Calculated properties

Q: What does transition-state theory on RPBE with r²SCAN+rVV10's prefactor give for a single Pd adatom at a B step (with a triangular microfacet) of Ag(111) (remark: the same calculation in r2SCAN+rVV10 missed its lab check on barriers; only a scale, as the barrier is under 3 kT)?
A: The rate constant k(25 °C) per path for terrace hops is 3.9e+11 s⁻¹, the rate constant k(100 °C) per path for terrace hops is 5.3e+11 s⁻¹, the rate constant k(250 °C) per path for terrace hops is 7.6e+11 s⁻¹ and the rate constant k(400 °C) per path for terrace hops is 9.4e+11 s⁻¹.

Q: What does transition-state theory on RPBE with r²SCAN+rVV10's prefactor give for a single Rh adatom at a square-microfacet (A-type) step on the Os(0001) surface (remark: the same calculation in r2SCAN+rVV10 missed its lab check on barriers)?
A: The rate constant k(25 °C) per path for terrace hops is 2500 s⁻¹, the rate constant k(100 °C) per path for terrace hops is 180000 s⁻¹, the rate constant k(250 °C) per path for terrace hops is 2.2e+07 s⁻¹ and the rate constant k(400 °C) per path for terrace hops is 3.3e+08 s⁻¹.

Task: estimate the transition-state theory on RPBE with PBEsol's prefactor result for one Hf adatom at the triangular-microfaceted B step of the Rh(111) surface (remark: the same calculation in r2SCAN+rVV10 missed its lab check on barriers).
Answer: rate constant k(25 °C) per path for terrace hops 1.9e+07 s⁻¹, rate constant k(100 °C) per path for terrace hops 1.9e+08 s⁻¹, rate constant k(250 °C) per path for terrace hops 2.6e+09 s⁻¹ and rate constant k(400 °C) per path for terrace hops 1.1e+10 s⁻¹

Task: estimate the transition-state theory on PBEsol with r²SCAN+rVV10's prefactor result for one In adatom at the triangular-microfaceted B step of the Al(111) surface (remark: the same calculation in r2SCAN+rVV10 missed its lab check on barriers; only a scale, as the barrier is under 3 kT).
Answer: rate constant k(25 °C) per path for terrace hops 2.2e+11 s⁻¹, rate constant k(100 °C) per path for terrace hops 3e+11 s⁻¹, rate constant k(250 °C) per path for terrace hops 4.4e+11 s⁻¹ and rate constant k(400 °C) per path for terrace hops 5.3e+11 s⁻¹